1. CuInAsCl [I212121, no. 24]: PET-MAD-S 1.6 (machine-learned potential) shear modulus (Hill average) 16.70 GPa, Young's modulus (Hill average) 44.47 GPa
2. cesium tin(IV) iodide [Fm-3m, no. 225], -1% axial strain in the [001] direction: PET-OMAD-S+D3(BJ) (machine-learned potential) lowest optical phonon at the zone centre (negative if imaginary) 12.97 cm⁻¹
3. lanthanum aluminate [P3m1, no. 156]: HSE06 hybrid DFT calculated band gap 3.45 eV; vs measured: LaAlO3 (amorphous): band gap 5.6 eV
4. lead metaantimonate [R-3m, no. 166], P = 1.5 GPa: r2SCAN meta-GGA mean electron mass 2.74 m_e